Calculated properties

compound & system & method & remark & result \\
\hline
the aqueous cleavage of the Hf-O bond of HfF3-OSi(OH)3 (a cluster model of a silicate of Hf) by H3PO4 & 3 further explicit waters, etchant at 1 mol/L, a path on which the metal first binds the new group & PBE0-D3(BJ)/SMD//B3LYP-D4 & this method missed its lab check; the change with temperature is unreliable; rough, as its top isn't a saddle; the metal has fewer neighbors than in many solids, so may react far more easily than its film; the metal may hold too few waters; ωB97M-V's barriers on metals are below measured ones; forms with a further bridge, which can be much lower, were left out & log10 of the per-bond transition state theory rate in s⁻¹ at 80 °C in 1 M etchant 4.5; log10 of the per-bond transition state theory rate in s⁻¹ at 160 °C in 1 M etchant 6.0 \\
OH⁻-induced B–F cleavage of the [B(OH)2F-F]⁻ anion in water & microsolvated by 3 additional H2O, c(etchant) = 1 mol/L, dissociative path & r2SCAN-D4/SMD//B3LYP-D4 & this method missed its lab check; the change with temperature is unreliable; continuum solvation is poor at so high a charge & log10 of the per-bond transition state theory rate in s⁻¹ at 80 °C in 1 M etchant 1.7 \\
H3PO4 attack on an Y(OH)F(H2O)-OY(OH)2(H2O) cluster representing Y2O3 with Y–O bond rupture in aqueous medium & plus 3 explicit H2O, etchant conc. 1 M, route beginning with attachment of the incoming group to the metal & LC-ωPBE-D3(BJ)/SMD//B3LYP-D4 & this method missed its lab check; the change with temperature is unreliable; the vibrations don't confirm a saddle; the metal has fewer neighbors than in many solids, so may react far more easily than its film; the metal may hold too few waters; ωB97M-V's barriers on metals are below measured ones; forms with a further bridge, which can be much lower, were left out & log10 of the per-bond transition state theory rate in s⁻¹ at 80 °C in 1 M etchant 8.5; log10 of the per-bond transition state theory rate in s⁻¹ at 160 °C in 1 M etchant 9.4 \\
the aqueous cleavage of the Si-O bond of Si(CH3)3-OSiH3 (a cluster model of a low-k organosilicate) by H2F3⁻ & 3 further explicit waters, etchant at 1 mol/L, direct path with no adduct & r2SCAN-D4/SMD//B3LYP-D4 & this method missed its lab check; the change with temperature is unreliable & log10 of the per-bond transition state theory rate in s⁻¹ at 80 °C in 1 M etchant -0.4 \\
HCl attack on an In(OH)2(H2O)-SbH2 cluster representing InSb with In–Sb bond rupture in aqueous medium & microsolvated by 3 additional H2O, c(preassociated etchant) = 1 mol/L, entering ligand first adds to the metal center & r2SCAN-D4/SMD//B3LYP-D4 & this method missed its lab check; the change with temperature is unreliable; the metal has fewer neighbors than in many solids, so may react far more easily than its film; the metal may hold too few waters; ωB97M-V's barriers on metals are below measured ones & per-bond log10 TST rate (rate in s⁻¹) for 1 M preassociated etchant at T = 80 °C -5.9 \\
aqueous oxidation of the Si-Si bond of SiH2(OH)-Si(GeH3)3 (a cluster model of SiGe) by HO2⁻ & reactants plus 3 explicit H2O, etchant conc. 1 M, multistep oxidative route & LC-ωPBE-D3(BJ)/SMD//B3LYP-D4 & this method missed its lab check; the change with temperature is unreliable & log10 of the per-bond transition state theory rate in s⁻¹ at 80 °C in 1 M etchant 6.1 \\
aqueous-phase Ge–H bond breaking by F⁻ attack on a GeH(GeH3)(OH)–H cluster representing germanium & associative attack at 1 molar etchant, with 3 more water molecules included explicitly & ωB97M-V/C-PCM//B3LYP-D4 & this method missed its lab check; the change with temperature is unreliable; rough, as its top isn't a saddle; ωB97M-V's barriers for Ge and SiGe are far above those from measured etch rates & log10 of the per-bond transition state theory rate in s⁻¹ at 80 °C in 1 M etchant -9.5 \\
aqueous cleavage of the Al-O bond of [AlF2(H2O)3-OH2]⁺ by water & +3 explicit H2O, pure H2O, H2O exchange & PBE0-D3(BJ)/SMD//B3LYP-D4 & this method missed its lab check; the change with temperature is unreliable; ωB97M-V's barriers on metals are below measured ones & log10(k_Eyring/s⁻¹) per bond at 80 °C in pure water 8.4; log10(k_Eyring/s⁻¹) per bond at 160 °C in pure water 7.7 \\
aqueous cleavage of the Si-O bond of Si(CH2SiH3)(OH)2-OSiH3 (a cluster model of a low-k film or a silane's monolayer) by acid hydrolysis with H3O⁺ & associative attack at 1 molar etchant, with 3 more water molecules included explicitly & PBE0-D3(BJ)/SMD//B3LYP-D4 & this method missed its lab check; the change with temperature is unreliable; probably too high, as the hydronium must stay beside the bond & log10 of the per-bond transition state theory rate in s⁻¹ at 80 °C in 1 M etchant -3.6; log10 of the per-bond transition state theory rate in s⁻¹ at 160 °C in 1 M etchant -2.4 \\
the aqueous cleavage of the Si-N bond of Si(NH2)2-NH in the ring Si(NH2)2NH(SiH2NH) (a cluster model of silicon nitride) by water (helped by H3PO4) & 3 further explicit waters, etchant at 1 mol/L, associative path & PBE0-D3(BJ)/SMD//B3LYP-D4 & this method missed its lab check; the change with temperature is unreliable; probably overstates the barrier, as another protonated group would leave first; another path, with a much lower barrier, may be taken instead; ωB97M-V's Si-N barriers are far below those from measured etch rates & log10 of the per-bond transition state theory rate in s⁻¹ at 80 °C in 1 M etchant 0.4; log10 of the per-bond transition state theory rate in s⁻¹ at 160 °C in 1 M etchant 2.7 \\
aqueous cleavage of the Si-O bond of Si(CH3)3-OSi(OH)3 (a cluster model of a silylated oxide or low-k film) by water (helped by NH3) & microsolvated by 3 additional H2O, c(etchant) = 1 mol/L, direct path without an adduct & ωB97M-V/C-PCM//B3LYP-D4 & this method missed its lab check; the change with temperature is unreliable & log10 of the per-bond transition state theory rate in s⁻¹ at 80 °C in 1 M etchant -3.7 \\
Si–N bond cleavage in the silicon nitride cluster model Si(NH2)3-NH2 by F⁻ with NH4⁺ in aqueous solution & 1 M pre-complexed etchant, +3 explicit H2O, associative route & LC-ωPBE-D3(BJ)/SMD//B3LYP-D4 & this method missed its lab check; the change with temperature is unreliable; ωB97M-V's Si-N barriers are far below those from measured etch rates & per-bond log10 TST rate (rate in s⁻¹) for 1 M preassociated etchant at T = 80 °C 5.4 \\